Calculated properties

## Bi7Ir3O18 [#8]
r2SCAN results
ΔHf: -1.13 eV/atom